SrCd2YTe4 [Imma, no. 74], Imma ordered phase, 46% dissimilar pairs by PBEsol -> energy relative to the P2/m order 0.739 meV/atom
Li2CdPbO4 [Cmmm] by PBEsol -> energy relative to the P2/m order 23.30 meV/atom